At the rev-vdW-DF2//r2SCAN+rVV10 level, the reaction MoF6 → MoF5* + F* at a full inhibitor layer of pyridine (bound by pyridine → C5H4N* + ½ H2; 4.7 per nm²) on clean (110) facet of W (1.48 nm² cell) (remark: not checked against measurements; from a constrained structure, not a true saddle; other bonds change too; the inhibitors move aside, over an unknown barrier; the top may be a constrained point on the way into the layer) shows an ETS relative to the separated reactants of -0.22 eV and a transition-state energy difference between the inhibited and uninhibited surfaces (inhibited − uninhibited, each at its best site) of 2.39 eV.
According to ωB97M-V//r2SCAN+rVV10, the reaction [C2H3O2]* + Ru(EtCp)(dmpd) → dmpd* + [C2H3O2]Ru(EtCp) (Ru(EtCp)(dmpd) = (2,4-dimethylpentadienyl)(ethylcyclopentadienyl)ruthenium) at a full inhibitor layer of acetic acid (bound by AcOH + OH* → C2H3O2* + H2O; 0.7 per nm²) on methylated a-SiO₂ slab modeling SiOCH, bearing 2.8 Si-CH₃ groups and 1.4 OH groups per nm² (1.45 nm² cell) (remark: not checked against measurements; a higher saddle may lie on the way; from a constrained structure, not a true saddle; one patch of a glass that a learned potential made; the slab may have a lower form) has an ETS relative to the separated reactants of 3.31 eV and a barrier height measured from the adsorbed state of 4.08 eV.
At the HSE06-D3(BJ)//r2SCAN+rVV10 level, the reaction [C4H4N]* + MoCl5 → Cl* + [C4H4N]MoCl4 at a full inhibitor layer of pyrrole (bound by pyrrole + OH* → C4H4N* + H2O; 2.7 per nm²) on amorphous Al₂O₃ with 7.2 OH per 100 Å² of surface (1.11 nm² cell) (remark: not checked against measurements; from a constrained structure, not a true saddle; its electronic state is in doubt; one patch of a glass that a learned potential made; the slab has a lower form) shows an ETS relative to the separated reactants of 0.43 eV and a barrier height measured from the adsorbed state of 2.14 eV.
According to r2SCAN+rVV10, the reaction Hf(OiPr)4 → C12H27HfO4* + H* (by C-H scission; Hf(OiPr)4 = tetraisopropoxohafnium) at a full inhibitor layer of butanethiol (bound by BuSH → C4H9S* + ½ H2; 5.7 per nm²), less one molecule per cell, on clean (0001) facet of Ru (1.57 nm² cell) (remark: not checked against measurements; an unconfirmed saddle) has an ETS relative to the separated reactants of 0.15 eV, a barrier height measured from the adsorbed state of 1.19 eV and a transition-state energy difference between the inhibited and uninhibited surfaces (inhibited − uninhibited, each at its best site) of 2.95 eV.
At the ωB97M-V//r2SCAN+rVV10 level, the reaction Ta(NtBu)(NMe2)3 → TaC10H27N4* (in which the surface's N-Si bond parts; Ta(NtBu)(NMe2)3 = (tert-butylimido)tris(dimethylamido)tantalum) on amorphous Si₃N₄ film surface with NH₂ and NH site densities of 4.3 and 4.3 nm⁻², respectively (1.16 nm² cell) (remark: r2SCAN+rVV10 missed its lab check on barriers; its edge-sharing tetrahedra may be unusually reactive; one patch of a glass that a learned potential made; the slab has a lower form) shows an ETS relative to the separated reactants of -0.05 eV.
At the rev-vdW-DF2//r2SCAN+rVV10 level, the reaction [C5H4N]* + Ru(tmm)(CO)3 → [C5H4N]Ru(tmm)(CO)2* + CO (Ru(tmm)(CO)3 = tricarbonyl(trimethylenemethane)ruthenium) at a full inhibitor layer of pyridine (bound by pyridine → C5H4N* + ½ H2; 4.5 per nm²) on clean TiN(100) (1.78 nm² cell) (remark: not checked against measurements; from a constrained structure, not a true saddle) shows an ETS relative to the separated reactants of 6.52 eV.
According to HSE06-D3(BJ)//r2SCAN+rVV10, the reaction O-H* + Hf(MeCp)2Me(OMe) → O-Hf(MeCp)2(OMe)* + CH4 (Hf(MeCp)2Me(OMe) = methoxo(methyl)bis(methylcyclopentadienyl)hafnium) at a full inhibitor layer of butylphosphonic acid (bound by BuPO3H2 + OH* → PC4H10O3* + H2O; 3.3 per nm²) on amorphous HfO₂ with 6.7 OH per 100 Å² of surface (1.19 nm² cell) (remark: not checked against measurements; a spectator ligand has slipped on or left its metal; an unconfirmed saddle; one patch of a glass that a learned potential made) has an ETS relative to the separated reactants of 1.74 eV, a barrier height measured from the adsorbed state of 2.66 eV and a transition-state energy difference between the inhibited and uninhibited surfaces (inhibited − uninhibited, each at its best site) of 2.40 eV.